Ge4Te3Se (P2/c) by HSE06 with spin-orbit coupling where it matters, at 300 K → HSE06 hole DOS mass 0.20 m_0